{"formula": "amorphous mixed oxide of indium, gallium and zinc in the atomic proportions 1:3:2", "case": "Ga atom (bonded to 4 O; 3.65 Å from the defect) at interstitial H (charge +1; as a hydroxyl; nearest metals Ga at 2.4 Å, In at 2.7 Å, In at 2.7 Å, Ga at 3.0 Å and Zn at 3.3 Å)", "xc": "HSE06 on r2SCAN geometries", "remark": "such values missed their lab check; a learned potential made the glass", "NQCC C_Q for Ga-71 [MHz]": 14.6}
{"formula": "InGaZnO₄ (amorphous, low density, 4.75 g/cm³)", "case": "Ga atom (bonded to 4 O; 3.20 Å from the defect) at an O vacancy holding two H (charge 0; as two H on metals; the missing O was bonded to 2 In, 1 Ga and 1 Zn; nearest metals Zn at 2.0 Å, Ga at 2.4 Å, In at 2.5 Å, In at 2.5 Å and Ga at 3.3 Å)", "xc": "HSE06 on r2SCAN geometries", "remark": "such values missed their lab check; a learned potential made the glass", "NQCC C_Q for Ga-71 [MHz]": -19.7}